First-principles data

Crystal, System, Functional, Remark, Result
low-cristobalite SiO2(101) carrying 4.9 single (Q³) SiOH groups per 100 Å², "reaction O-SiH2(NEt2)* + NH2 → O-SiH(NEt2)* + NH3 (hydrogen abstraction by a radical; following O-H* + SiH2(NEt2)2 → O-SiH2(NEt2)* + HNEt2; the grafted Si is bonded to one O of the surface), 1.63 nm² supercell", rev-vdW-DF2//r2SCAN+rVV10, not checked against measurements; depends by tenths of an eV on whether the radical is hydrogen-bonded; depends on whether the radical takes a hydrogen bond, "activation barrier (from the adsorbed state) -0.05 eV; transition-state energy (relative to the separated reactants) -0.43 eV; reverse barrier (from the adsorbed products) 1.01 eV; overall barrier (largest rise from any state to a later one, desorption included) 0.53 eV"
Si(100)-(2×1):H with one H per dimer atom, "reaction Si-H* + HfCp2Cl2 → Si-Hf(C5H5)Cl2* + CpH (HfCp2Cl2 = dichlorobis(cyclopentadienyl)hafnium), 1.18 nm² supercell", optB88-vdW//r2SCAN+rVV10, r2SCAN+rVV10 missed its lab check on barriers, activation barrier (from the adsorbed state) 2.09 eV; transition-state energy (relative to the separated reactants) 1.36 eV
"β-Si3N4(0001) with mixed OH/NH termination (6.0 and 6.0 groups per nm², respectively)", "reaction O-H* + Mo(NtBu)2(NMe2)2 → O-Mo(NtBu)2(NMe2)* + HNMe2 (Mo(NtBu)2(NMe2)2 = bis(tert-butylimido)bis(dimethylamido)molybdenum), 1.50 nm² supercell", ωB97M-V//r2SCAN+rVV10, r2SCAN+rVV10 missed its lab check on barriers; a lower path may exist; the saddle may be that of another motion; the slab has a lower form, activation barrier (from the adsorbed state) 0.07 eV; transition-state energy (relative to the separated reactants) -1.04 eV
"chlorine-terminated Si(001)-2×1 surface, in-plane strain −1.5% (positive = tensile)", "reaction Ge (second layer) + Si (top layer) → Ge (top layer) + Si (second layer) (direct exchange between the top two layers; the two bonded atoms swap places directly, with no adatom or vacancy to help), 2.29 nm² surface cell", rev-vdW-DF2//r2SCAN+rVV10, not checked against measurements, activation barrier 3.17 eV; reverse barrier 2.86 eV